Relaxed structures from a DFT study of P on Si's site at the Si core of the 90° Shockley partial in SiC (F-43m)

They can include metastable forms and reference structures, such as a clean host or a free molecule. Learned potentials proposed many of the starting structures, and made any amorphous part.

The defect in the dipole's cell (C288PSi287, charge +2, net moment 1 μB), relaxed in r2SCAN:
576
Lattice="15.0888 -15.1411 0.0158 16.9147 15.1411 -0.0209 0 0 12.3218" pbc="T T T"
Si 17.455 -12.283 0.012
C 12.055 -10.415 0.01
Si 13.835 -9.779 0.009
C 8.443 -7.884 0.016
C 15.644 -5.362 0.003
C 20.928 -5.381 0.005
Si 22.701 -4.786 0.022
Si 6.598 -4.703 0.011
C 22.753 -2.902 0.023
C 27.847 -2.917 0.007
C 6.525 -2.806 0.006
Si 2.875 -2.198 0.012
Si 14.037 -2.202 0
C 2.622 -0.309 0.033
C 14.293 -0.314 0
Si 0.81 0.323 0.004
Si 6.047 0.365 0.021
C 16.277 2.212 -0.004
C 27.269 2.157 0.005
C 11.072 2.293 0.004
Si 18.085 2.845 -0.007
Si 29.044 2.828 -0.006
Si 12.842 2.899 0.001
C 18.153 4.734 0
C 23.549 4.681 0.028
C 12.859 4.755 0.005
Si 25.352 5.326 0.004
Si 14.632 5.378 0.002
Si 19.952 5.354 0.004
C 9.341 7.24 -0.003
C 14.634 7.252 0.005
C 19.967 7.253 0.002
Si 11.105 7.855 0.019
Si 16.402 7.888 0
Si 21.756 7.884 0.007
C 11.083 9.714 0.047
C 16.364 9.773 -0.004
C 21.732 9.788 -0.004
Si 12.829 10.356 0.005
Si 18.128 10.408 -0.007
C 18.033 12.298 -0.015
Si 14.472 12.907 -0.017
P 10.898 0.511 0.142
Si 23.545 2.754 0.065
Si 24.524 -2.324 0.17
C 25.057 -0.501 0.606
Si 8.784 0.507 1.168
C 26.592 -0.494 1.316
C 9.407 -2.734 1.446
C 13.054 -12.935 1.547
C 14.738 -10.405 1.549
C 20.031 -10.367 1.531
Si 16.504 -9.77 1.548
C 11.13 -7.887 1.547
C 16.491 -7.883 1.545
C 21.776 -7.882 1.538
Si 12.929 -7.257 1.547
Si 23.546 -7.291 1.549
Si 18.26 -7.249 1.544
C 18.291 -5.368 1.543
C 7.55 -5.299 1.546
C 12.965 -5.35 1.546
Si 20.067 -4.752 1.545
Si 9.365 -4.675 1.507
Si 14.773 -4.732 1.544
C 20.148 -2.869 1.539
C 14.877 -2.836 1.545
Si 11.319 -2.166 1.514
Si 16.699 -2.205 1.537
C 22.17 -0.383 1.488
C 11.73 -0.257 1.536
C 16.933 -0.318 1.524
Si 13.516 0.344 1.547
Si 18.764 0.312 1.497
Si 30.175 0.312 1.512
C 3.262 2.229 1.534
C 13.649 2.224 1.541
C 18.959 2.199 1.527
C 8.461 2.307 1.457
Si 20.798 2.804 1.533
Si 4.978 2.908 1.517
Si 15.436 2.857 1.54
Si 10.201 2.956 1.542
C 15.495 4.738 1.541
C 20.846 4.709 1.542
C 26.244 4.665 1.539
C 10.223 4.79 1.533
Si 6.693 5.407 1.507
Si 11.993 5.386 1.546
Si 17.279 5.371 1.54
C 17.291 7.26 1.54
C 22.668 7.251 1.549
Si 13.75 7.876 1.547
Si 19.073 7.891 1.54
C 13.715 9.749 1.548
C 19.043 9.787 1.536
Si 15.464 10.396 1.536
Si 20.821 10.427 1.535
C 15.374 12.281 1.524
Si 17.111 12.93 1.524
C 16.894 14.821 1.521
Si 14.814 -12.295 1.551
Si 11.131 -9.808 1.552
Si 7.544 -7.238 1.558
C 23.543 -5.446 1.558
Si 25.293 -4.837 1.625
C 3.828 -2.814 1.556
Si 21.925 -2.273 1.553
Si 26.967 -2.329 1.555
Si 5.608 -2.151 1.568
C 5.343 -0.26 1.614
Si 3.477 0.346 1.564
Si 26.27 2.725 1.552
Si 22.655 5.326 1.567
C 11.99 7.242 1.556
C 25.264 -2.996 1.715
C 24.384 2.106 1.656
Si 23.92 0.231 1.868
C 9.104 -0.274 2.874
Si 8.593 -2.118 3.019
C 29.281 -0.337 3.011
Si 21.341 0.268 3.018
Si 27.402 0.264 2.963
Si 7.575 2.952 3.015
C 7.583 4.799 3.039
C 15.718 -12.926 3.09
Si 17.463 -12.283 3.093
C 12.051 -10.422 3.089
C 17.396 -10.401 3.087
Si 13.833 -9.782 3.088
Si 19.147 -9.756 3.081
C 8.442 -7.885 3.096
C 13.823 -7.885 3.086
C 19.132 -7.887 3.082
Si 15.607 -7.256 3.085
Si 20.895 -7.272 3.08
Si 10.236 -7.237 3.083
C 15.644 -5.364 3.083
C 20.904 -5.417 3.084
C 10.257 -5.302 3.069
Si 22.67 -4.845 3.091
Si 12.078 -4.705 3.08
Si 17.432 -4.735 3.082
Si 6.652 -4.647 3.093
C 22.676 -3.02 3.089
C 27.85 -2.903 3.102
C 12.158 -2.788 3.083
C 17.532 -2.847 3.079
C 6.652 -2.669 3.09
Si 2.87 -2.2 3.09
Si 14.026 -2.195 3.085
Si 19.327 -2.224 3.076
C 2.638 -0.307 3.093
C 14.28 -0.309 3.099
C 19.543 -0.335 3.056
Si 0.825 0.325 3.074
Si 16.107 0.327 3.08
Si 10.862 0.369 3.09
C 11.019 2.245 3.064
C 16.282 2.212 3.077
C 21.657 2.156 3.096
C 27.245 2.163 3.065
C 5.827 2.349 3.067
Si 18.091 2.843 3.072
Si 29.033 2.818 3.061
Si 12.798 2.867 3.077
C 12.848 4.738 3.083
C 18.158 4.735 3.078
C 23.546 4.68 3.128
Si 25.352 5.324 3.086
Si 9.342 5.404 3.073
Si 14.624 5.369 3.082
Si 19.959 5.358 3.082
C 14.63 7.246 3.085
C 9.34 7.25 3.08
C 19.978 7.264 3.08
Si 11.109 7.85 3.101
Si 16.399 7.885 3.08
Si 21.772 7.902 3.085
C 11.092 9.699 3.129
C 16.362 9.771 3.077
C 21.765 9.829 3.075
Si 12.829 10.36 3.094
Si 18.126 10.407 3.074
C 18.031 12.297 3.065
Si 14.467 12.917 3.056
Si 6.009 0.502 3.208
Si 23.534 2.755 3.185
Si 24.358 -2.348 3.267
C 23.843 -0.514 3.732
Si 8.115 0.522 4.235
C 22.303 -0.503 4.404
C 26.735 -0.381 4.548
C 8.44 2.321 4.548
C 13.04 -12.938 4.623
Si 14.808 -12.299 4.628
C 14.735 -10.408 4.629
C 20.032 -10.362 4.63
Si 11.149 -9.784 4.629
Si 16.502 -9.772 4.627
C 11.14 -7.873 4.623
C 16.488 -7.886 4.626
C 21.78 -7.881 4.62
Si 18.258 -7.253 4.622
Si 23.548 -7.282 4.637
Si 7.544 -7.239 4.637
Si 12.933 -7.248 4.623
C 18.286 -5.375 4.623
C 23.546 -5.43 4.644
C 7.551 -5.302 4.632
C 12.967 -5.344 4.619
Si 20.061 -4.766 4.622
Si 9.363 -4.674 4.621
Si 14.774 -4.731 4.622
C 20.134 -2.893 4.62
C 3.816 -2.829 4.624
C 14.878 -2.838 4.622
C 9.404 -2.735 4.616
Si 21.907 -2.33 4.611
Si 26.961 -2.272 4.632
Si 5.583 -2.154 4.629
Si 11.291 -2.167 4.645
Si 16.697 -2.205 4.619
C 16.927 -0.318 4.618
Si 13.452 0.348 4.639
Si 18.74 0.316 4.601
Si 30.154 0.309 4.571
C 3.26 2.23 4.623
C 13.633 2.223 4.62
C 18.946 2.205 4.616
Si 20.777 2.819 4.62
Si 26.34 2.805 4.637
Si 4.977 2.917 4.618
Si 10.189 2.917 4.594
Si 15.429 2.853 4.617
C 15.492 4.736 4.621
C 20.839 4.72 4.627
C 26.28 4.71 4.622
C 10.217 4.77 4.609
Si 22.648 5.338 4.649
Si 6.697 5.404 4.593
Si 11.986 5.378 4.624
Si 17.278 5.368 4.619
C 11.988 7.237 4.638
C 17.29 7.256 4.62
C 22.665 7.258 4.63
Si 13.75 7.871 4.626
Si 19.072 7.887 4.62
C 13.718 9.742 4.627
C 19.04 9.782 4.614
Si 15.464 10.398 4.616
Si 20.817 10.42 4.614
C 15.373 12.286 4.602
Si 17.112 12.932 4.602
C 16.894 14.824 4.585
Si 25.302 -4.825 4.683
C 25.279 -2.975 4.739
C 5.195 -0.283 4.689
C 11.574 -0.274 4.675
Si 3.425 0.342 4.651
C 24.558 2.14 4.741
Si 24.989 0.257 4.953
C 7.887 -0.284 5.976
Si 21.513 0.259 6.047
Si 8.334 -2.158 6.099
C 19.627 -0.339 6.102
C 29.364 -0.34 6.126
Si 27.568 0.263 6.081
C 21.689 2.157 6.137
C 5.877 2.262 6.147
Si 7.584 2.943 6.099
C 7.581 4.79 6.129
Si 9.344 5.393 6.148
C 18.036 12.299 6.146
Si 14.472 12.908 6.143
C 15.712 -12.926 6.17
Si 17.457 -12.281 6.173
C 12.054 -10.414 6.171
C 17.396 -10.396 6.168
Si 13.835 -9.777 6.17
Si 19.146 -9.739 6.163
C 8.443 -7.883 6.177
C 13.821 -7.878 6.167
C 19.138 -7.869 6.163
Si 15.607 -7.253 6.166
Si 20.906 -7.253 6.161
Si 10.24 -7.246 6.164
C 15.642 -5.361 6.165
C 20.928 -5.382 6.166
C 10.27 -5.328 6.151
Si 22.702 -4.787 6.183
Si 6.603 -4.7 6.171
Si 12.087 -4.719 6.162
Si 17.432 -4.734 6.163
C 22.754 -2.903 6.184
C 27.847 -2.917 6.168
C 6.536 -2.797 6.166
C 12.185 -2.819 6.161
C 17.534 -2.844 6.16
Si 2.878 -2.197 6.172
Si 14.029 -2.201 6.162
Si 19.337 -2.221 6.152
C 2.626 -0.308 6.192
C 14.276 -0.313 6.164
Si 0.811 0.323 6.164
Si 16.091 0.326 6.152
Si 6.051 0.382 6.188
C 16.273 2.212 6.158
C 27.269 2.157 6.166
C 11.052 2.336 6.153
Si 18.082 2.845 6.154
Si 23.545 2.754 6.226
Si 29.044 2.829 6.155
Si 12.826 2.904 6.158
C 18.152 4.734 6.161
C 23.549 4.681 6.189
C 12.861 4.761 6.165
Si 25.352 5.327 6.165
Si 14.631 5.38 6.162
Si 19.952 5.355 6.165
C 9.342 7.241 6.159
C 14.635 7.254 6.166
C 19.968 7.254 6.163
Si 11.106 7.855 6.18
Si 16.402 7.889 6.16
Si 21.757 7.886 6.167
C 11.083 9.714 6.208
C 16.365 9.775 6.157
C 21.735 9.792 6.157
Si 12.829 10.357 6.166
Si 18.129 10.409 6.154
Si 24.524 -2.324 6.331
Si 10.955 0.508 6.251
C 25.057 -0.501 6.767
Si 8.747 0.518 7.401
C 26.592 -0.494 7.477
C 9.406 -2.739 7.616
C 22.17 -0.383 7.649
C 8.442 2.318 7.635
C 13.055 -12.935 7.707
Si 14.814 -12.294 7.711
C 14.739 -10.404 7.709
C 20.032 -10.365 7.692
Si 11.131 -9.807 7.713
Si 16.504 -9.769 7.708
C 11.13 -7.886 7.708
C 16.491 -7.883 7.705
C 21.777 -7.882 7.699
Si 12.928 -7.254 7.709
Si 23.547 -7.292 7.712
Si 7.544 -7.238 7.72
Si 18.261 -7.249 7.704
C 18.292 -5.368 7.703
C 23.544 -5.448 7.72
C 7.549 -5.3 7.708
C 12.962 -5.345 7.71
Si 20.068 -4.753 7.705
Si 9.364 -4.676 7.671
Si 14.771 -4.731 7.706
C 20.149 -2.87 7.699
C 3.831 -2.812 7.717
C 14.872 -2.834 7.708
Si 21.925 -2.273 7.713
Si 26.967 -2.329 7.716
Si 11.314 -2.169 7.686
Si 16.695 -2.206 7.699
Si 5.613 -2.149 7.729
C 11.698 -0.293 7.749
C 16.924 -0.318 7.686
Si 3.476 0.348 7.724
Si 13.488 0.345 7.71
Si 18.76 0.312 7.658
Si 30.175 0.312 7.672
C 3.263 2.231 7.695
C 13.637 2.224 7.7
C 18.957 2.199 7.688
Si 26.27 2.725 7.713
Si 20.796 2.804 7.693
Si 4.977 2.912 7.681
Si 15.428 2.856 7.699
Si 10.198 2.951 7.695
C 15.493 4.738 7.702
C 20.846 4.708 7.703
C 26.244 4.665 7.7
C 10.218 4.79 7.7
Si 22.655 5.325 7.728
Si 6.694 5.407 7.669
Si 11.989 5.385 7.706
Si 17.277 5.371 7.701
C 11.988 7.241 7.717
C 17.291 7.26 7.701
C 22.667 7.251 7.71
Si 13.749 7.875 7.708
Si 19.073 7.891 7.701
C 13.715 9.749 7.709
C 19.043 9.788 7.697
Si 15.464 10.396 7.697
Si 20.822 10.429 7.696
C 15.374 12.28 7.685
Si 17.111 12.93 7.684
C 16.893 14.821 7.679
Si 25.293 -4.837 7.786
C 5.351 -0.257 7.773
C 24.384 2.106 7.817
C 25.264 -2.996 7.876
Si 23.92 0.231 8.029
C 9.093 -0.285 9.083
Si 27.403 0.264 9.124
C 12.051 -10.422 9.249
C 17.396 -10.401 9.248
Si 13.833 -9.783 9.248
Si 19.146 -9.756 9.243
C 13.823 -7.885 9.246
C 19.132 -7.887 9.243
Si 15.607 -7.256 9.245
Si 20.894 -7.271 9.241
Si 10.236 -7.239 9.245
C 15.644 -5.365 9.244
C 20.904 -5.417 9.245
C 10.255 -5.304 9.233
Si 12.076 -4.705 9.25
Si 17.432 -4.736 9.243
C 22.676 -3.021 9.249
C 17.533 -2.848 9.239
Si 2.868 -2.2 9.25
Si 19.327 -2.224 9.236
Si 8.588 -2.125 9.189
C 2.632 -0.307 9.249
C 19.543 -0.336 9.215
C 29.281 -0.337 9.172
Si 0.823 0.324 9.232
Si 16.099 0.329 9.241
Si 21.341 0.268 9.178
C 11.014 2.238 9.228
C 16.279 2.212 9.236
C 27.245 2.162 9.225
C 5.822 2.352 9.232
Si 18.089 2.843 9.232
Si 29.033 2.818 9.221
Si 12.793 2.864 9.238
Si 7.568 2.96 9.187
C 12.845 4.736 9.244
C 18.157 4.735 9.238
C 7.58 4.803 9.206
Si 25.352 5.323 9.247
Si 9.342 5.4 9.238
Si 14.622 5.368 9.242
Si 19.958 5.357 9.243
C 9.341 7.248 9.246
C 14.629 7.245 9.246
C 19.977 7.264 9.241
Si 16.398 7.884 9.241
Si 21.771 7.901 9.246
C 16.362 9.77 9.237
C 21.763 9.828 9.237
Si 18.125 10.406 9.235
C 18.029 12.296 9.225
Si 14.467 12.916 9.217
C 15.717 -12.926 9.25
Si 17.462 -12.283 9.255
C 8.442 -7.886 9.257
Si 22.67 -4.845 9.252
Si 6.65 -4.648 9.255
C 27.85 -2.904 9.263
C 12.151 -2.787 9.261
C 6.649 -2.671 9.254
Si 14.018 -2.196 9.25
C 14.26 -0.307 9.267
Si 10.844 0.364 9.272
C 21.657 2.155 9.256
Si 23.534 2.755 9.346
C 23.546 4.68 9.289
Si 11.109 7.849 9.263
C 11.092 9.698 9.29
Si 12.828 10.359 9.255
Si 24.358 -2.348 9.428
Si 6.001 0.506 9.374
C 23.844 -0.514 9.892
Si 8.097 0.514 10.424
C 22.303 -0.503 10.564
C 26.735 -0.382 10.709
Si 30.153 0.309 10.731
C 8.436 2.319 10.714
C 16.894 14.824 10.745
C 13.04 -12.939 10.783
Si 14.807 -12.3 10.789
C 14.734 -10.409 10.789
C 20.03 -10.363 10.792
Si 11.149 -9.785 10.79
Si 16.501 -9.773 10.788
C 11.14 -7.874 10.784
C 16.488 -7.886 10.786
C 21.778 -7.879 10.783
Si 12.934 -7.251 10.785
Si 18.258 -7.254 10.783
Si 23.547 -7.281 10.799
Si 7.543 -7.24 10.798
C 18.287 -5.375 10.784
C 23.545 -5.43 10.805
C 7.548 -5.305 10.794
C 12.969 -5.348 10.782
Si 20.061 -4.766 10.783
Si 25.302 -4.825 10.844
Si 9.361 -4.679 10.785
Si 14.775 -4.732 10.783
C 20.135 -2.893 10.78
C 3.81 -2.832 10.785
C 14.88 -2.839 10.781
C 9.397 -2.741 10.785
Si 21.908 -2.33 10.771
Si 26.961 -2.273 10.793
Si 5.574 -2.153 10.789
Si 11.276 -2.169 10.824
Si 16.699 -2.206 10.779
C 5.174 -0.284 10.846
C 16.928 -0.319 10.775
Si 3.418 0.337 10.809
Si 18.742 0.316 10.76
Si 13.451 0.354 10.816
C 3.255 2.229 10.784
C 13.635 2.225 10.781
C 18.946 2.204 10.776
Si 20.777 2.819 10.781
Si 26.34 2.804 10.798
Si 4.973 2.915 10.785
Si 10.184 2.903 10.754
Si 15.432 2.853 10.777
C 15.492 4.735 10.781
C 20.839 4.719 10.787
C 26.28 4.71 10.783
C 10.22 4.757 10.779
Si 22.648 5.337 10.81
Si 6.694 5.407 10.757
Si 11.986 5.374 10.786
Si 17.278 5.367 10.78
C 11.987 7.233 10.8
C 17.289 7.255 10.78
C 22.664 7.257 10.791
Si 13.749 7.869 10.787
Si 19.071 7.885 10.781
C 13.717 9.74 10.788
C 19.038 9.78 10.774
Si 15.464 10.396 10.776
Si 20.815 10.418 10.775
C 15.372 12.286 10.763
Si 17.111 12.931 10.763
C 25.279 -2.975 10.9
C 11.545 -0.245 10.909
C 24.558 2.14 10.902
Si 24.989 0.257 11.114
C 7.843 -0.286 12.128
Si 21.514 0.259 12.207
Si 27.568 0.262 12.243
C 15.71 -12.926 12.332
C 17.395 -10.397 12.33
Si 19.144 -9.739 12.325
C 13.823 -7.881 12.328
C 19.137 -7.869 12.325
Si 15.607 -7.255 12.327
Si 20.905 -7.252 12.323
Si 10.24 -7.248 12.325
C 10.271 -5.331 12.312
Si 12.089 -4.724 12.323
Si 17.433 -4.734 12.323
C 12.191 -2.821 12.322
C 17.536 -2.844 12.32
Si 8.313 -2.154 12.255
Si 19.338 -2.221 12.312
C 19.629 -0.338 12.261
C 29.364 -0.34 12.288
Si 16.101 0.326 12.31
C 21.689 2.157 12.298
C 5.877 2.257 12.308
Si 7.581 2.943 12.261
C 7.579 4.79 12.29
Si 9.341 5.392 12.309
